bare Mo(110), surface Mo atom (bonded to H and 10 Mo, and to Si of the adsorbate; level with the adsorbate-free surface's top heavy atom; one of 2 alike) beside intact adsorbed SiH2Cl2, coverage 0.89 per nm² by r2SCAN ΔSCF on r2SCAN+rVV10 geometries (remark: its lab check passed, but had no case like this; at best metastable, as a reacted form is lower) => Mo 3d5/2 core-electron binding energy (CEBE) from EF on a scale anchored to one measured line 227.65 eV, Mo 3d5/2 core-level shift with respect to the substrate line -0.25 eV, initial-state term of ΔEB(Mo 3d5/2) relative to the substrate line -0.21 eV, relaxation contribution to the Mo 3d5/2 chemical shift with respect to the substrate peak -0.04 eV